HSE06 on r2SCAN geometries run on a-In-Ga-O (cation ratio In:Ga = 1:2), In atom (bonded to 6 O at 2.07 to 2.53 Å), no defects, quench #8 (remark: such values missed their lab check, which had only other elements; a learned potential made the glass; the sign means little, as η is near 1) finished: quadrupole coupling C_Q of ¹¹⁵In = 325 MHz
r2SCAN on r2SCAN+rVV10 geometries run on HfO2(001) (monoclinic, hydroxylated, bridging OH at 7.6 nm⁻²), Si atom (bonded to 4 F, and to O of the surface) of intact adsorbed SiF4, at a coverage of 0.95/nm² finished: Bader charge of Si (ground state) = 3.27 e, Bader charge of Si (with the core hole, counting its charge) = 3.54 e, adsorbate's gain of Bader electrons with the core hole (which overstates the charge transfer) = 0.29
DFT-r2SCAN run on Ni2Si (dinickel silicide) (Pnma), iridium at the silicon position, rich limits from the elemental reference phases or the onset of spontaneous vacancy formation, neglecting secondary compound phases (remark: not checked against measurements) finished: solution energy (Ni-rich, Ir from bulk Ir) = 1.09 eV, solution energy (Si-rich, Ir from bulk Ir) = 2.67 eV
rev-vdW-DF2 on r2SCAN+rVV10 geometries run on hydrogen-free silicon oxycarbide glass with 9 atomic percent carbon (simulated as Si42C10O64), reaction Si-C + H2S → Si-SH + H-C of one molecule with one Si-C bond, reaction at Si having 2 Si–O and 2 Si–C bonds, cleaving a representative 1.93 Å bond to C that is 4-fold coordinated by Si at 108°, 111° and 127° to the cleaved bond (remark: not checked against measurements; the glass is a bond-switching model) finished: energy of the molecule beside the bond before it reacts (relative to the free gas and the empty glass) = -0.41 eV
RPBE//rev-vdW-DF2 run on CO adsorbed on Si-terminated NbSi2(10-12) precovered with 13.7 Si per nm², 1.53 nm² cell (remark: the same calculation in rev-vdW-DF2 missed its lab check on clean surfaces; the surface itself rearranges; the layer has a lower arrangement that the search missed) finished: adsorption energy (negative if bound) = -0.37 eV, change in adsorption energy from the clean surface (positive if weaker) = 0.65 eV
PBE0-D3(BJ)//ωB97X-D3(BJ) run on gaseous TeMe(NEt2), name: (diethylamido)(methyl)tellurium (remark: not checked against measurements; the ion is at best metastable) finished: adiabatic ionization energy = 6.83 eV
r2SCAN+rVV10 on rev-vdW-DF2 geometries run on pristine Cu(110), ordered monolayer of the thiol C4H10S (R-SH → RS* + ½ H2, R = butyl), areal density 3.72 nm⁻², 1-molecule supercell (remark: this kind of calculation missed its lab check; without the metal adatoms that real thiolates bind; such changes were mostly too negative; a thicker slab binds a little more weakly) finished: change in work function on coating = -0.76 eV
optB88-vdW//rev-vdW-DF2 run on loss of one H atom from adsorbed NH3 to the Ru(0001) surface, leaving NH2* and H*, at a fluorine precoverage of 11.8 atoms per nm², surface cell area 1.02 nm² (remark: not checked against measurements) finished: reaction energy (each species adsorbed separately) = 1.81 eV
DFT-r2SCAN run on amorphous mixed oxide of indium, gallium and zinc in the atomic proportions 4:1:1, O atom (bonded to 1 In, 1 Ga and 2 Zn; 3.78 Å from the defect) at interstitial H (charge -1; as H on metal; nearest metals Ga at 1.6 Å, Zn at 1.8 Å, In at 2.5 Å, Zn at 2.7 Å and Ga at 3.1 Å) (remark: such values missed their lab check; a learned potential made the glass; usually not the lowest form at this charge; includes a lasting rearrangement of the glass) finished: quadrupole coupling C_Q of ¹⁷O = -3.21 MHz, field-gradient asymmetry η = 0.76
RPBE on rescaled r2SCAN geometries run on Al (Fm-3m), Co-O pair (Co on Al's site and interstitial O), 108-site supercell, 2.10 Å apart, sharing no host neighbours, O beside 3 Al (remark: not checked against measurements; too high if the lone guest has a lower state with a moment) finished: binding energy (positive if they attract) = -0.376 eV
r2SCAN+rVV10 run on diamond(100)-(2×1) with each dimer atom capped by one H, plus 1.0 nm⁻² adsorbed HF, 1.01 nm² surface cell (remark: a rebuilt layer, which a real surface needn't reach; this method missed its lab check on level shifts) finished: shift of the vacuum level from the unmodified surface (against the potential deep in the slab) = 0.25 eV
HSE06 (partly with r2SCAN force constants) + T-matrix and Boltzmann transport run on ZnInGaO4 (IGZO) (R3m), calcium at the gallium position, ordered model, q = -1, n_def = 1×10²⁰ cm⁻³, T = 300 K, BTE-RTA without phonon-carrier scattering (remark: the same calculation in r2SCAN missed its lab check on dopants that give free carriers; the defect's scattering is probably a little low; the real, disordered material conducts heat much less well) finished: phonon mean free path (below which 50% of the heat is carried) = 180 nm
DD-r2SCAN run on wurtzite aluminium nitride, oxygen at the nitrogen position, net spin moment: 0 μB for charge +1, 1 μB for charge 0 (remark: one charge is never the lowest (negative U); such values missed their lab check) finished: vertical photoionization energy (electron release from charge 0) = 2.53 eV, vertical emission energy if radiative (hole capture at charge 0) = 4.12 eV
DFT-r2SCAN run on anatase titania, nickel at the titanium position, net spin moment: 2 μB for charge +2, 1 μB for charge +1 (remark: the same atoms are lower as another defect; one charge would lose its carrier to a band; the host also self-traps holes; such energies were too low in their lab check) finished: vertical photoionization energy (hole release from charge +2) = 0.83 eV
HSE06 on r2SCAN geometries run on amorphous mixed oxide of indium, gallium and zinc in the atomic proportions 2:3:1, O atom (bonded to 2 Ga and 1 Zn at 1.82 to 1.94 Å), no defects, quench #3 (remark: such values missed their lab check; a learned potential made the glass; the sign means little, as η is near 1) finished: quadrupole coupling C_Q of ¹⁷O = -4.59 MHz
r2SCAN ΔSCF on r2SCAN+rVV10 geometries run on bare (0001)-oriented β-Si3N4 surface, C atom (in C5MoO5; bonded to O and Mo, and to N of the surface; C-O 1.27 Å, C-Mo 2.06 Å, C-surface N 1.44 Å) of reacted Mo(CO)6 (split into C5MoO5 (on N and Si) and CO (on N and Si)), at a coverage of 0.67/nm² (remark: its lab check passed, but had no case like this; the surface is metastable, as it has a lower form; other products may be lower; less sure, as electrons probably drifted into a level that the hole pulls down) finished: core-level C 1s binding energy (from the vacuum level of the adsorbate-free surface, calibrated to one measured line) = 292.66 eV